According to PBEsol, lead-doped tetragonal HfO$_{2}$ (space group P42/nmc) with Pb on 6.25% of its cation sites and compensating vacancies on 3.12% of its O sites (zero pressure, one Hf$_{30}$Pb$_{2}$O$_{62}$ SQS) (remark: not checked against measurements; the tetragonal cell is distorted, and is tetragonal only on average) has a shortest edge of the pseudocubic cell of 5.099 Å, a middle edge of the pseudocubic cell of 5.108 Å and a longest edge of the pseudocubic cell of 5.155 Å.

At the r2SCAN+rVV10 level, barium-doped tetragonal ZrO$_{2}$ (space group P42/nmc) with Ba on 6.25% of its cation sites and compensating vacancies on 3.12% of its O sites (in-plane cell vectors of the polar phase's (111) plane scaled by 0% biaxial strain, own orientation of lowest energy, one special quasi-random Zr$_{30}$Ba$_{2}$O$_{62}$ cell) (remark: not checked against measurements; the tetragonal cell is distorted, and is tetragonal only on average) shows a shortest edge of the pseudocubic cell of 5.122 Å, a middle edge of the pseudocubic cell of 5.149 Å and a longest edge of the pseudocubic cell of 5.200 Å.

At the r2SCAN+rVV10 level, N-doped tetragonal (P42/nmc) ZrO$_{2}$ with N on 3.12% of anion sites and charge-compensating O vacancies on 1.56% of O sites (Zr$_{32}$O$_{61}$N$_{2}$ supercell, cell shape and volume relaxed to zero stress) (remark: not checked against measurements) shows a shortest edge of the pseudocubic cell of 5.084 Å, a middle edge of the pseudocubic cell of 5.089 Å and a longest edge of the pseudocubic cell of 5.181 Å.

According to LDA, Mg:Hf$_{0.5}$Zr$_{0.5}$O$_{2}$ in the antipolar Pbca phase, 3.12 cation% Mg, with compensating V_O on 1.56% of O sites (in-plane cell vectors of the polar phase's (111) plane scaled by -3% biaxial strain, own orientation of lowest energy, one special quasi-random Zr$_{16}$Hf$_{15}$MgO$_{63}$ cell) (remark: not checked against measurements) has a shortest edge of the pseudocubic cell of 4.925 Å, a middle edge of the pseudocubic cell of 4.981 Å and a longest edge of the pseudocubic cell of 5.128 Å.

At the HSE06 level, Gd/Nb co-doped tetragonal ZrO$_{2}$ (P42/nmc) with 6.25% Gd and 6.25% Nb on the cation sites (zero pressure, one Zr$_{28}$Gd$_{2}$Nb$_{2}$O$_{64}$ SQS) (remark: not checked against measurements) shows a shortest edge of the pseudocubic cell of 5.090 Å, a middle edge of the pseudocubic cell of 5.103 Å and a longest edge of the pseudocubic cell of 5.217 Å.

At the PBEsol level, Ce-doped tetragonal HfO$_{2}$ (P42/nmc) with 6.25% of the cation sites substituted (in-plane cell vectors of the polar phase's (111) plane scaled by +1% biaxial strain, own orientation of lowest energy, one special quasi-random Hf$_{30}$Ce$_{2}$O$_{64}$ cell) (remark: not checked against measurements; the tetragonal cell is distorted, and is tetragonal only on average) shows a shortest edge of the pseudocubic cell of 5.088 Å, a middle edge of the pseudocubic cell of 5.109 Å and a longest edge of the pseudocubic cell of 5.218 Å.

According to PBEsol, zinc-doped tetragonal Hf$_{0.5}$Zr$_{0.5}$O$_{2}$ (space group P42/nmc) with Zn on 3.12% of its cation sites and compensating vacancies on 1.56% of its O sites (zero pressure, one Zr$_{16}$Hf$_{15}$ZnO$_{63}$ SQS) (remark: not checked against measurements) has a shortest edge of the pseudocubic cell of 5.062 Å, a middle edge of the pseudocubic cell of 5.063 Å and a longest edge of the pseudocubic cell of 5.169 Å.

At the r2SCAN+rVV10 level, monoclinic (P21/c) ZrO2 with Sn on 3.12% of the cation sites and uncompensated vacancies on 1.56% of the O sites (stress-free, one quasi-random Zr31SnO63 cell) (remark: not checked against measurements) shows a shortest edge of the pseudocubic cell of 5.111 Å, a middle edge of the pseudocubic cell of 5.242 Å and a longest edge of the pseudocubic cell of 5.281 Å.

At the r2SCAN+rVV10 level, m-phase Hf$_{0.5}$Zr$_{0.5}$O$_{2}$ (P21/c), uncompensated V_O site fraction 3.12% (in-plane cell vectors of the polar phase's (001) plane scaled by 0% biaxial strain, own orientation of lowest energy, one special quasi-random Hf$_{16}$Zr$_{16}$O$_{62}$ cell) (remark: not checked against measurements) shows a shortest edge of the pseudocubic cell of 5.041 Å, a middle edge of the pseudocubic cell of 5.240 Å and a longest edge of the pseudocubic cell of 5.247 Å.

According to r2SCAN+rVV10, antipolar orthorhombic (Pbca) ZrO2 with Si on 9.38% of the cation sites (stress-free, one quasi-random Zr29Si3O64 cell) (remark: not checked against measurements) has a shortest edge of the pseudocubic cell of 5.008 Å, a middle edge of the pseudocubic cell of 5.091 Å and a longest edge of the pseudocubic cell of 5.201 Å.

According to LDA, antipolar orthorhombic (Pbca) ZrO2 with Sr on 3.12% of the cation sites and compensating vacancies on 1.56% of the O sites (clamped to the polar phase's (001) plane at +2% biaxial strain, in its own lowest orientation, one quasi-random Zr31SrO63 cell) (remark: not checked against measurements) has a shortest edge of the pseudocubic cell of 4.916 Å, a middle edge of the pseudocubic cell of 5.122 Å and a longest edge of the pseudocubic cell of 5.327 Å.

At the PBEsol level, the antipolar Pbca phase of HfO$_{2}$ with 37.5% Sn substitution on the cation sublattice (zero pressure, one Hf$_{20}$Sn$_{12}$O$_{64}$ SQS) (remark: not checked against measurements) shows a shortest edge of the pseudocubic cell of 5.000 Å, a middle edge of the pseudocubic cell of 5.059 Å and a longest edge of the pseudocubic cell of 5.211 Å.